First-principles data

r2SCAN+rVV10 gives a 3-atom zinc nucleus on the clean GaN(10-10) surface (most stable isomer lying flat on the surface) (remark: the flat form isn't level) a shortest Zn-Zn bond length in the cluster of 2.46 Å, a shortest bond length to surface N of 1.96 Å, a cluster charge by Bader (QTAIM) partitioning of 0.80 e, a Hirshfeld-partitioned net spin moment on the supported cluster of 0.0 μ_B and a binding energy of the cluster to the surface, relative to the free cluster in the same frozen geometry (positive if bound) of 3.64 eV.